According to PET-MAD-S 1.6 (machine-learned potential), RbK₄CuAs₂ (R-3m) has an elastic tensor component C44 of 4.09 GPa, a ν (Hill average) of 0.312, an isotropic aggregate V_P of 3.224 km/s, a polycrystalline shear wave velocity of 1.684 km/s and a Debye temperature from elastic wave velocities of 177.9 K.
At the rVV10 level, VBr₃ (C2/m) (spin-unpolarized) shows a N(E) within ~0.4 eV of E_F of 0.874 states/eV per atom and an energy relative to the solution obtained from ferromagnetic initial spins of 486.2 meV per V atom.
According to rev-vdW-DF2, Zr₄PbSiN₂ (P2/m) has a N(E) within ~0.2 eV of E_F of 0.435 states/eV per atom.
According to BEEF-vdW, In3CdBi (P21/m) (remark: doubtful) has a N(E) within ~0.2 eV of E_F of 0.471 states/eV per atom.
At the GGA-PBEsol level, MgZn₅Se₆ (R32) shows a median energy of optical excitations of 4.711 eV and a directional harmonic mean hole mass ⟨1/m_h*⟩⁻¹ of 0.175 m0.
According to r2SCAN+rVV10, BN (P-6m2) (+3% axial strain in the [1-100] direction) has a m_e* of 0.72 m0.
At the HSE level, rock-salt GaTe (+1.5% strain along the [001] axis, no transverse cell relaxation) shows a N(E) within ~0.2 eV of E_F of 0.396 states/eV per atom, a ⟨v_F⟩ of 11.29 10⁵ m/s, an E(ε) − E(0) of 0.538 meV/atom and a tension-positive uniaxial stress of 0.342 GPa.
According to GGA-PBEsol, ordered TaW₀.₅Mo₀.₅Co₄ (P3m1) has a bulk modulus B_0 of 289 GPa.
According to PET-OMat-S (machine-learned potential), CrV3P4 (Pm) has a volume per atom of 13 Å³ per atom.
At the HSE level, NbSe2 (P42/mnm) shows a computed band-gap energy of 0.0 eV. Experimentally, NbSe2 (P63/mmc) has a band gap of 0 eV (a metal, no gap).
According to HSE, HgGaSbSe (R3m) (lattice fixed to that of HgGaSbTe) has a computed band-gap energy of 0.0 eV.
According to PBE0, P2S3 (P21/c) (on the lattice of As2S3) has a computed direct band gap of 3.823 eV.